First-principles data

formula, space group, method, result
AgZnInTe3, I-42d, DD-RSH-CAM with spin-orbit coupling, calculated minimum direct energy gap less the fundamental gap with the dielectric-dependent range-separated hybrid DD-RSH-CAM 0.00 eV
orthorhombic MgAl2SiN4(210) surface, "Pmn21, no. 31", r2SCAN, surface formation energy 2.3 J m⁻²
SrPd2Si2, I4/mmm, "phonons alone in r2SCAN, at 300 K", "r2SCAN electron mean free path at room temperature, including any spin-orbit correction 5.4 nm; intrinsic (phonon-limited) resistivity ρ at room temperature 23.02 μΩ-cm"
orthorhombic La2Sn3Bi3, "Pmmm, no. 47", r2SCAN+rVV10, G 17 GPa; modulus of elasticity in tension 46 GPa